Calculated properties

## AuCl3 (P2_1/c), +3% shear strain between [001] and [010]
rev-vdW-DF2 results
energy at which optical absorption first reaches 10 per micrometre: 1.535 eV
R(589 nm): 28.44 %
index of refraction at 589 nm: 2.243
extinction coefficient at 589 nm: 1.421
index of refraction at 193 nm: 2.009
extinction coefficient at 193 nm: 0.273

## InAl4BAs6 (Cm)
DFT (PBEsol) results
energy at which optical absorption first reaches 10 per micrometre: 2.122 eV
R(589 nm): 36.37 %
index of refraction at 589 nm: 3.983
extinction coefficient at 589 nm: 0.457
index of refraction at 193 nm: 1.101
extinction coefficient at 193 nm: 2.564

## KAgPtF6 (P312)
B3LYP results
energy at which optical absorption first reaches 10 per micrometre: 4.398 eV
R(589 nm): 4.712 %
index of refraction at 589 nm: 1.554
extinction coefficient at 589 nm: 0.000
index of refraction at 193 nm: 1.703
extinction coefficient at 193 nm: 0.006

## H2Ca2O3 (P-3m1), -1.6% uniaxial strain along [11-20]
rev-vdW-DF2 results
energy at which optical absorption first reaches 10 per micrometre: 5.006 eV
R(589 nm): 8.305 %
index of refraction at 589 nm: 1.810
extinction coefficient at 589 nm: 0.000
index of refraction at 193 nm: 1.893
extinction coefficient at 193 nm: 0.438